Relaxed structures from a DFT study of Zr on Al's site at the 1/2⟨110⟩ edge dislocation in Al (Fm-3m)

They can include metastable forms and reference structures, such as a clean host or a free molecule. Learned potentials proposed many of the starting structures, and made any amorphous part.

The defect in the dipole's cell (Al743Zr), relaxed in PBEsol with the first 500 atoms held:
744
Lattice="44.2214 0 0 0.0733 27.8419 2.4589 0 0 9.8355" pbc="T T T"
Al 5.705 1.381 0.748
Al 17.616 1.38 0.744
Al 8.663 1.494 0.717
Al 11.652 1.538 0.703
Al 14.649 1.497 0.713
Al 29.39 0.795 0.841
Al 26.454 0.918 0.82
Al 23.516 1.069 0.798
Al 2.763 1.239 0.775
Al 20.571 1.227 0.774
Al 29.549 7.71 0.784
Al 32.38 7.662 0.786
Al 35.214 7.672 0.785
Al 38.047 7.735 0.78
Al 26.724 7.805 0.781
Al 40.875 7.838 0.775
Al 23.913 7.932 0.781
Al 43.688 7.966 0.775
Al 2.254 8.104 0.787
Al 21.132 8.079 0.795
Al 18.395 8.247 0.841
Al 4.997 8.258 0.827
Al 7.69 8.405 0.917
Al 15.707 8.394 0.939
Al 10.361 8.413 1.019
Al 13.035 8.398 1.031
Al 7.086 3.719 1.524
Al 16.238 3.718 1.517
Al 10.112 3.793 1.476
Al 13.195 3.79 1.47
Al 33.798 3.027 1.644
Al 27.994 3.139 1.628
Al 30.898 3.052 1.641
Al 36.697 3.073 1.636
Al 39.597 3.172 1.621
Al 25.085 3.265 1.61
Al 42.499 3.298 1.605
Al 1.188 3.435 1.587
Al 22.164 3.411 1.589
Al 4.118 3.578 1.564
Al 19.221 3.568 1.561
Al 30.992 10.008 1.591
Al 28.193 10.083 1.593
Al 25.406 10.202 1.598
Al 0.751 10.38 1.605
Al 22.637 10.352 1.61
Al 3.505 10.539 1.625
Al 19.889 10.521 1.634
Al 25.61 17.272 1.602
Al 22.864 17.443 1.628
Al 20.097 17.596 1.641
Al 6.101 17.719 1.649
Al 17.312 17.719 1.646
Al 8.904 17.8 1.65
Al 11.71 17.828 1.65
Al 14.514 17.8 1.649
Al 6.241 10.697 1.658
Al 17.155 10.689 1.668
Al 8.977 10.79 1.696
Al 11.7 10.8 1.716
Al 14.421 10.78 1.704
Al 11.655 6.036 2.095
Al 8.524 6.027 2.199
Al 14.783 6.018 2.173
Al 5.454 5.922 2.335
Al 17.883 5.912 2.322
Al 32.364 5.342 2.441
Al 29.497 5.393 2.436
Al 35.23 5.352 2.439
Al 38.097 5.42 2.431
Al 26.625 5.492 2.425
Al 40.967 5.527 2.42
Al 23.745 5.62 2.411
Al 43.842 5.652 2.407
Al 2.512 5.784 2.388
Al 20.845 5.761 2.386
Al 26.855 12.482 2.41
Al 24.095 12.63 2.425
Al 21.346 12.799 2.448
Al 24.37 19.717 2.442
Al 22.008 26.727 2.445
Al 4.394 26.88 2.424
Al 19.069 26.879 2.423
Al 7.321 27.003 2.404
Al 16.133 27.007 2.401
Al 4.802 12.976 2.467
Al 18.598 12.964 2.473
Al 7.563 13.094 2.491
Al 10.326 13.146 2.512
Al 13.083 13.143 2.515
Al 15.841 13.085 2.497
Al 21.592 19.866 2.459
Al 18.784 19.995 2.46
Al 7.463 20.091 2.46
Al 10.297 20.148 2.455
Al 13.13 20.15 2.454
Al 15.961 20.096 2.456
Al 27.911 26.417 2.5
Al 24.955 26.569 2.469
Al 22.045 1.147 3.245
Al 1.297 1.166 3.244
Al 4.233 1.311 3.221
Al 19.095 1.305 3.219
Al 7.181 1.444 3.191
Al 16.135 1.446 3.186
Al 10.153 1.526 3.166
Al 13.155 1.528 3.164
Al 30.964 7.679 3.245
Al 33.797 7.66 3.245
Al 36.631 7.697 3.241
Al 28.135 7.753 3.241
Al 39.463 7.782 3.236
Al 25.316 7.866 3.239
Al 42.284 7.9 3.233
Al 0.865 8.034 3.237
Al 22.517 8.003 3.244
Al 25.527 14.91 3.235
Al 27.922 0.852 3.29
Al 24.986 0.992 3.268
Al 3.632 8.179 3.261
Al 19.757 8.16 3.271
Al 6.349 8.34 3.325
Al 17.047 8.333 3.343
Al 22.78 15.08 3.26
Al 20.027 15.244 3.281
Al 6.145 15.385 3.292
Al 17.263 15.379 3.293
Al 8.927 15.467 3.3
Al 11.709 15.494 3.305
Al 14.488 15.464 3.302
Al 26.151 21.96 3.344
Al 23.22 22.108 3.301
Al 20.329 22.245 3.282
Al 5.983 22.359 3.272
Al 8.851 22.444 3.263
Al 14.583 22.448 3.261
Al 17.453 22.364 3.269
Al 11.717 22.477 3.258
Al 9.027 8.428 3.433
Al 11.697 8.394 3.499
Al 14.37 8.41 3.452
Al 11.652 3.796 3.923
Al 2.65 3.506 4.036
Al 20.697 3.488 4.035
Al 17.735 3.647 4
Al 5.596 3.651 4.005
Al 8.59 3.769 3.958
Al 14.726 3.768 3.95
Al 32.348 3.03 4.102
Al 35.247 3.042 4.1
Al 29.447 3.089 4.094
Al 38.147 3.118 4.088
Al 26.541 3.199 4.078
Al 41.047 3.233 4.072
Al 23.627 3.337 4.059
Al 43.952 3.366 4.055
Al 29.592 10.04 4.051
Al 26.798 10.138 4.054
Al 24.019 10.274 4.062
Al 21.261 10.434 4.079
Al 2.13 10.458 4.072
Al 4.874 10.62 4.099
Al 18.521 10.609 4.109
Al 15.787 10.747 4.146
Al 7.609 10.757 4.136
Al 24.239 17.359 4.075
Al 21.483 17.522 4.095
Al 18.706 17.662 4.103
Al 7.502 17.765 4.108
Al 10.307 17.821 4.109
Al 13.113 17.821 4.108
Al 15.914 17.766 4.107
Al 24.828 24.307 4.126
Al 21.895 24.46 4.102
Al 4.472 24.598 4.084
Al 18.979 24.6 4.082
Al 7.372 24.71 4.068
Al 16.072 24.715 4.065
Al 10.271 24.779 4.057
Al 13.17 24.782 4.056
Al 10.341 10.801 4.169
Al 13.059 10.794 4.173
Al 10.096 6.039 4.586
Al 13.213 6.032 4.57
Al 6.968 5.985 4.738
Al 16.353 5.978 4.715
Al 19.376 5.836 4.822
Al 3.973 5.853 4.828
Al 11.724 27.094 4.846
Al 33.797 5.339 4.899
Al 28.062 5.438 4.89
Al 30.931 5.361 4.898
Al 36.663 5.38 4.894
Al 39.532 5.47 4.885
Al 25.187 5.554 4.878
Al 42.403 5.588 4.873
Al 1.063 5.718 4.858
Al 22.299 5.689 4.859
Al 28.239 12.423 4.863
Al 25.473 12.552 4.875
Al 22.72 12.714 4.894
Al 3.424 12.899 4.914
Al 19.973 12.884 4.919
Al 6.181 13.042 4.938
Al 17.221 13.032 4.944
Al 25.742 19.634 4.881
Al 22.986 19.793 4.912
Al 20.191 19.933 4.919
Al 6.047 20.046 4.921
Al 17.374 20.05 4.917
Al 8.88 20.126 4.916
Al 14.546 20.129 4.914
Al 11.713 20.156 4.913
Al 26.432 26.49 4.943
Al 23.481 26.648 4.915
Al 2.931 26.811 4.892
Al 20.538 26.804 4.893
Al 5.857 26.946 4.872
Al 17.601 26.947 4.871
Al 8.787 27.05 4.854
Al 14.664 27.054 4.852
Al 8.945 13.128 4.961
Al 14.462 13.121 4.967
Al 11.705 13.151 4.976
Al 8.663 1.494 5.635
Al 11.652 1.538 5.621
Al 14.649 1.497 5.631
Al 26.454 0.919 5.738
Al 23.516 1.069 5.716
Al 2.763 1.239 5.692
Al 20.571 1.227 5.692
Al 5.705 1.381 5.666
Al 17.616 1.38 5.662
Al 29.549 7.71 5.702
Al 32.38 7.662 5.704
Al 35.214 7.672 5.702
Al 38.047 7.735 5.698
Al 26.724 7.805 5.698
Al 40.875 7.838 5.693
Al 23.913 7.932 5.698
Al 43.688 7.966 5.693
Al 2.254 8.104 5.704
Al 21.132 8.079 5.712
Al 4.997 8.258 5.745
Al 26.903 14.833 5.681
Al 24.154 14.994 5.707
Al 21.405 15.164 5.73
Al 4.758 15.325 5.746
Al 18.647 15.317 5.747
Al 21.772 22.178 5.749
Al 18.89 22.308 5.734
Al 7.418 22.407 5.726
Al 16.018 22.412 5.723
Al 10.284 22.468 5.719
Al 13.15 22.47 5.718
Al 29.39 0.795 5.759
Al 18.395 8.247 5.759
Al 7.69 8.405 5.835
Al 7.536 15.433 5.756
Al 15.876 15.428 5.757
Al 10.318 15.488 5.762
Al 13.099 15.486 5.763
Al 24.678 22.036 5.776
Al 10.361 8.413 5.937
Al 13.035 8.397 5.948
Al 15.707 8.394 5.856
Al 7.086 3.719 6.442
Al 16.238 3.718 6.435
Al 10.112 3.792 6.393
Al 13.195 3.789 6.388
Al 27.994 3.139 6.546
Al 39.597 3.172 6.539
Al 25.085 3.265 6.528
Al 42.499 3.298 6.522
Al 1.188 3.435 6.505
Al 22.164 3.411 6.507
Al 4.118 3.578 6.481
Al 19.221 3.568 6.479
Al 30.992 10.008 6.509
Al 28.193 10.083 6.511
Al 25.406 10.202 6.516
Al 0.751 10.38 6.522
Al 22.637 10.352 6.528
Al 3.505 10.539 6.543
Al 25.61 17.272 6.52
Al 22.864 17.443 6.545
Al 20.435 24.532 6.55
Al 5.922 24.658 6.534
Al 17.525 24.662 6.532
Al 8.822 24.752 6.52
Al 11.72 24.79 6.514
Al 14.621 24.756 6.518
Al 33.798 3.027 6.561
Al 30.898 3.052 6.558
Al 36.697 3.073 6.554
Al 19.889 10.521 6.552
Al 6.241 10.697 6.576
Al 17.155 10.689 6.586
Al 8.977 10.79 6.614
Al 11.7 10.8 6.634
Al 14.421 10.78 6.622
Al 20.097 17.596 6.559
Al 6.101 17.719 6.567
Al 17.312 17.719 6.564
Al 8.904 17.8 6.567
Al 11.71 17.828 6.567
Al 14.514 17.8 6.566
Al 26.307 24.227 6.601
Al 23.359 24.385 6.572
Al 11.655 6.036 7.013
Al 8.525 6.027 7.116
Al 14.782 6.018 7.09
Al 17.883 5.912 7.24
Al 38.097 5.42 7.349
Al 26.625 5.492 7.343
Al 40.967 5.527 7.338
Al 23.745 5.62 7.328
Al 43.842 5.652 7.325
Al 2.512 5.784 7.306
Al 20.845 5.761 7.304
Al 5.454 5.922 7.253
Al 26.855 12.481 7.327
Al 24.095 12.63 7.343
Al 4.394 26.88 7.342
Al 19.069 26.879 7.341
Al 7.321 27.003 7.321
Al 16.133 27.007 7.319
Al 10.255 27.081 7.307
Al 13.195 27.084 7.307
Al 32.364 5.342 7.358
Al 29.497 5.393 7.354
Al 35.23 5.352 7.356
Al 21.346 12.799 7.365
Al 4.802 12.976 7.385
Al 18.598 12.964 7.391
Al 7.563 13.094 7.408
Al 10.326 13.146 7.43
Al 13.083 13.143 7.433
Al 15.841 13.085 7.415
Al 24.37 19.717 7.36
Al 21.592 19.866 7.376
Al 18.784 19.995 7.377
Al 7.463 20.091 7.377
Al 10.297 20.148 7.373
Al 13.13 20.15 7.372
Al 15.961 20.096 7.374
Al 27.911 26.417 7.418
Al 24.955 26.569 7.387
Al 22.008 26.727 7.363
Al 4.233 1.311 8.139
Al 19.095 1.305 8.136
Al 7.181 1.444 8.108
Al 16.135 1.446 8.104
Al 10.153 1.526 8.083
Al 13.154 1.528 8.081
Al 27.922 0.852 8.207
Al 24.986 0.992 8.185
Al 22.045 1.147 8.163
Al 1.297 1.166 8.161
Al 30.964 7.68 8.162
Al 33.797 7.66 8.162
Al 36.631 7.697 8.159
Al 28.135 7.753 8.158
Al 39.463 7.782 8.153
Al 25.316 7.866 8.156
Al 42.284 7.9 8.15
Al 0.865 8.034 8.155
Al 22.518 8.003 8.161
Al 3.632 8.179 8.178
Al 19.757 8.159 8.188
Al 6.349 8.34 8.242
Al 25.527 14.91 8.153
Al 22.78 15.08 8.178
Al 20.027 15.244 8.198
Al 6.145 15.385 8.21
Al 17.263 15.379 8.211
Al 8.927 15.467 8.218
Al 11.709 15.494 8.223
Al 14.488 15.464 8.22
Al 23.22 22.108 8.219
Al 20.329 22.245 8.2
Al 5.983 22.359 8.19
Al 8.851 22.444 8.18
Al 14.583 22.448 8.178
Al 17.453 22.364 8.187
Al 11.717 22.477 8.176
Al 17.047 8.334 8.26
Al 26.151 21.96 8.262
Al 9.026 8.428 8.35
Al 11.697 8.394 8.416
Al 14.37 8.41 8.369
Al 11.652 3.796 8.841
Al 17.735 3.647 8.917
Al 5.597 3.651 8.922
Al 8.59 3.769 8.875
Al 14.726 3.768 8.867
Al 32.348 3.03 9.02
Al 35.247 3.042 9.017
Al 29.447 3.089 9.011
Al 38.147 3.118 9.005
Al 26.541 3.199 8.996
Al 41.047 3.233 8.989
Al 23.627 3.337 8.976
Al 43.952 3.366 8.972
Al 2.649 3.506 8.953
Al 20.697 3.488 8.953
Al 29.592 10.04 8.968
Al 26.798 10.138 8.971
Al 24.019 10.274 8.979
Al 21.261 10.434 8.996
Al 2.13 10.458 8.99
Al 4.874 10.62 9.017
Al 18.522 10.609 9.026
Al 24.239 17.359 8.993
Al 21.483 17.522 9.012
Al 18.706 17.662 9.021
Al 7.502 17.765 9.025
Al 10.307 17.821 9.026
Al 13.113 17.821 9.025
Al 15.914 17.766 9.024
Al 24.828 24.307 9.044
Al 21.895 24.46 9.019
Al 4.472 24.598 9.001
Al 18.979 24.6 8.999
Al 7.372 24.71 8.985
Al 16.072 24.715 8.983
Al 10.271 24.779 8.975
Al 13.17 24.782 8.974
Al 15.787 10.747 9.063
Al 7.609 10.757 9.053
Al 10.341 10.801 9.086
Al 13.059 10.794 9.09
Al 10.095 6.039 9.503
Al 13.213 6.032 9.488
Al 16.352 5.978 9.631
Al 19.376 5.836 9.739
Al 3.973 5.853 9.745
Al 6.968 5.985 9.654
Al 33.797 5.339 9.816
Al 28.062 5.438 9.807
Al 30.931 5.361 9.815
Al 36.663 5.38 9.811
Al 39.532 5.47 9.802
Al 25.187 5.554 9.795
Al 42.403 5.588 9.79
Al 1.063 5.718 9.775
Al 22.299 5.689 9.777
Al 28.239 12.423 9.78
Al 25.473 12.552 9.792
Al 22.72 12.714 9.812
Al 3.424 12.899 9.832
Al 19.973 12.884 9.837
Al 25.742 19.634 9.798
Al 22.986 19.793 9.829
Al 20.191 19.933 9.836
Al 6.047 20.046 9.838
Al 17.374 20.05 9.834
Al 8.88 20.126 9.833
Al 14.546 20.129 9.831
Al 11.713 20.156 9.83
Al 23.481 26.648 9.833
Al 2.931 26.811 9.81
Al 20.538 26.804 9.81
Al 5.857 26.946 9.79
Al 17.601 26.948 9.788
Al 8.787 27.05 9.771
Al 11.724 27.094 9.764
Al 14.664 27.054 9.77
Al 6.181 13.042 9.855
Al 17.221 13.032 9.861
Al 8.945 13.128 9.878
Al 14.462 13.122 9.884
Al 11.705 13.151 9.893
Al 26.432 26.49 9.86
Al 26.903 14.833 10.599
Al 24.154 14.994 10.624
Al 21.405 15.164 10.648
Al 7.418 22.407 10.643
Al 16.018 22.412 10.64
Al 10.284 22.468 10.636
Al 13.15 22.47 10.635
Al 4.758 15.325 10.664
Al 18.647 15.317 10.664
Al 7.536 15.433 10.673
Al 15.876 15.428 10.674
Al 10.318 15.488 10.68
Al 13.099 15.486 10.681
Al 24.677 22.036 10.693
Al 21.772 22.178 10.667
Al 18.89 22.308 10.651
Al 17.525 24.662 11.449
Al 8.822 24.751 11.437
Al 11.72 24.79 11.431
Al 14.621 24.756 11.435
Al 26.307 24.227 11.519
Al 23.359 24.385 11.489
Al 20.435 24.532 11.468
Al 5.922 24.658 11.452
Al 10.255 27.081 12.225
Al 13.195 27.084 12.224
Al 38.203 0.824 0.837
Al 41.132 0.957 0.817
Al 44.055 1.093 0.796
Al 32.323 0.729 0.853
Al 35.265 0.749 0.851
Al 31.073 17.028 1.536
Al 33.786 16.985 1.523
Al 36.525 17.077 1.523
Al 33.799 9.991 1.589
Al 36.605 10.023 1.591
Al 39.401 10.11 1.592
Al 42.195 10.234 1.594
Al 28.338 17.106 1.566
Al 39.27 17.163 1.56
Al 42.017 17.261 1.614
Al 0.541 17.449 1.638
Al 3.314 17.597 1.646
Al 35.058 19.347 2.219
Al 32.431 19.418 2.205
Al 29.768 19.409 2.283
Zr 37.809 19.595 2.296
Al 32.406 12.321 2.392
Al 35.191 12.337 2.393
Al 29.627 12.374 2.398
Al 37.967 12.421 2.398
Al 40.74 12.511 2.41
Al 43.512 12.649 2.425
Al 2.049 12.816 2.443
Al 27.095 19.545 2.39
Al 40.59 19.518 2.426
Al 1.467 26.737 2.444
Al 43.284 19.719 2.453
Al 1.837 19.867 2.467
Al 4.64 19.993 2.464
Al 30.871 26.312 2.536
Al 33.868 26.289 2.541
Al 36.85 26.348 2.528
Al 39.833 26.457 2.497
Al 42.757 26.586 2.464
Al 31.034 14.677 3.189
Al 33.789 14.652 3.184
Al 36.558 14.733 3.192
Al 28.279 14.766 3.209
Al 39.321 14.819 3.217
Al 42.089 14.919 3.246
Al 30.859 0.749 3.308
Al 33.791 0.732 3.312
Al 36.734 0.784 3.3
Al 39.666 0.891 3.288
Al 42.596 1.025 3.268
Al 0.62 15.087 3.265
Al 3.376 15.253 3.281
Al 41.574 21.977 3.339
Al 0.235 22.109 3.302
Al 3.117 22.245 3.284
Al 35.628 21.724 3.467
Al 29.2 21.822 3.466
Al 38.555 21.984 3.542
Al 32.323 21.778 3.604
Al 32.394 9.989 4.048
Al 35.2 9.998 4.048
Al 38.004 10.061 4.048
Al 32.42 16.995 3.989
Al 35.14 17.004 3.986
Al 29.702 17.053 4.008
Al 37.893 17.132 3.983
Al 26.972 17.183 4.044
Al 40.803 10.165 4.051
Al 43.587 10.302 4.056
Al 40.653 17.19 4.065
Al 43.395 17.356 4.09
Al 1.926 17.526 4.101
Al 4.707 17.664 4.107
Al 42.873 24.328 4.126
Al 1.568 24.464 4.104
Al 30.802 24.041 4.22
Al 33.906 23.992 4.22
Al 27.795 24.147 4.162
Al 36.9 24.097 4.239
Al 39.963 24.214 4.169
Al 31.107 19.401 4.687
Al 33.772 19.384 4.663
Al 36.579 12.355 4.849
Al 36.446 19.387 4.78
Al 28.437 19.459 4.803
Al 39.177 19.544 4.829
Al 31.014 12.34 4.856
Al 33.795 12.316 4.852
Al 39.357 12.441 4.857
Al 42.131 12.572 4.876
Al 0.672 12.731 4.893
Al 41.902 19.632 4.897
Al 0.434 19.797 4.919
Al 3.232 19.933 4.927
Al 41.307 26.536 4.95
Al 44.231 26.669 4.914
Al 32.383 26.271 4.991
Al 35.35 26.316 4.994
Al 29.392 26.353 4.98
Al 38.348 26.394 4.967
Al 32.41 14.659 5.646
Al 35.17 14.661 5.644
Al 41.132 0.953 5.735
Al 44.058 1.095 5.715
Al 29.654 14.714 5.659
Al 37.939 14.723 5.651
Al 40.707 14.842 5.688
Al 43.466 15.004 5.717
Al 1.998 15.174 5.733
Al 1.673 22.178 5.75
Al 4.549 22.305 5.739
Al 32.322 0.732 5.774
Al 35.264 0.748 5.767
Al 38.203 0.832 5.752
Al 27.65 21.885 5.847
Al 43.006 22.047 5.785
Al 40.099 21.936 5.859
Al 30.759 21.785 6.01
Al 33.916 21.769 6
Al 36.957 21.84 6.005
Al 33.789 17.004 6.446
Al 36.52 17.017 6.422
Al 33.799 9.986 6.507
Al 36.604 10.026 6.507
Al 39.404 10.11 6.509
Al 42.197 10.229 6.511
Al 31.072 17.026 6.455
Al 28.342 17.108 6.486
Al 39.262 17.13 6.451
Al 42.012 17.28 6.534
Al 0.537 17.451 6.555
Al 3.311 17.598 6.563
Al 38.443 24.136 6.648
Al 41.415 24.265 6.612
Al 0.109 24.396 6.572
Al 3.021 24.535 6.552
Al 32.347 24.015 6.683
Al 29.292 24.078 6.654
Al 35.392 24.061 6.701
Al 32.456 19.426 7.114
Al 29.783 19.408 7.205
Al 35.125 19.393 7.153
Al 37.813 19.431 7.233
Al 32.405 12.322 7.313
Al 35.188 12.328 7.312
Al 29.625 12.374 7.318
Al 37.968 12.395 7.313
Al 40.744 12.499 7.329
Al 43.513 12.648 7.341
Al 27.097 19.545 7.306
Al 40.525 19.564 7.31
Al 2.05 12.815 7.362
Al 43.259 19.728 7.373
Al 1.825 19.866 7.384
Al 4.637 19.993 7.383
Al 30.883 26.305 7.446
Al 36.859 26.357 7.432
Al 39.824 26.455 7.421
Al 42.77 26.597 7.393
Al 1.471 26.739 7.363
Al 33.861 26.293 7.46
Al 31.036 14.683 8.108
Al 33.795 14.66 8.101
Al 36.555 14.683 8.105
Al 28.278 14.766 8.128
Al 39.32 14.774 8.124
Al 33.796 0.728 8.23
Al 30.855 0.755 8.227
Al 36.736 0.776 8.221
Al 39.664 0.887 8.203
Al 42.595 1.021 8.184
Al 42.083 14.918 8.16
Al 0.616 15.092 8.183
Al 3.375 15.254 8.198
Al 0.232 22.113 8.221
Al 3.112 22.244 8.204
Al 38.582 21.869 8.305
Al 41.527 21.965 8.288
Al 29.193 21.819 8.385
Al 32.335 21.783 8.498
Al 35.371 21.807 8.458
Al 32.44 17.017 8.902
Al 35.163 17.021 8.899
Al 37.886 17.048 8.88
Al 29.713 17.056 8.929
Al 32.395 9.99 8.966
Al 35.201 10 8.967
Al 38.005 10.059 8.967
Al 40.801 10.168 8.97
Al 43.587 10.302 8.974
Al 26.975 17.182 8.96
Al 40.629 17.181 8.952
Al 43.376 17.367 9.003
Al 1.918 17.528 9.021
Al 4.705 17.663 9.023
Al 1.568 24.467 9.02
Al 30.815 24.036 9.132
Al 27.795 24.146 9.082
Al 36.939 24.091 9.092
Al 39.92 24.174 9.099
Al 42.866 24.313 9.053
Al 33.857 24.043 9.16
Al 31.111 19.406 9.613
Al 33.769 19.421 9.568
Al 36.453 19.424 9.621
Al 39.182 19.434 9.674
Al 28.437 19.457 9.716
Al 31.016 12.341 9.772
Al 33.798 12.323 9.77
Al 36.58 12.358 9.773
Al 39.354 12.45 9.783
Al 42.128 12.575 9.794
Al 0.67 12.731 9.809
Al 41.897 19.64 9.805
Al 0.431 19.797 9.842
Al 3.231 19.933 9.841
Al 44.227 26.663 9.834
Al 32.364 26.292 9.923
Al 35.374 26.304 9.907
Al 29.392 26.353 9.892
Al 38.342 26.395 9.881
Al 41.293 26.519 9.859
Al 29.659 14.718 10.574
Al 32.417 14.661 10.555
Al 35.177 14.669 10.564
Al 37.938 14.764 10.58
Al 40.7 14.85 10.609
Al 43.458 15.001 10.626
Al 1.994 15.175 10.649
Al 42.99 22.034 10.7
Al 1.67 22.18 10.67
Al 4.551 22.305 10.654
Al 39.912 21.836 10.831
Al 27.653 21.882 10.77
Al 36.954 21.916 10.763
Al 30.77 21.79 10.92
Al 33.848 21.791 10.982
Al 41.387 24.225 11.513
Al 0.109 24.393 11.49
Al 3.019 24.533 11.469
Al 32.333 24.031 11.625
Al 35.399 24.048 11.601
Al 29.294 24.08 11.565
Al 38.431 24.169 11.565
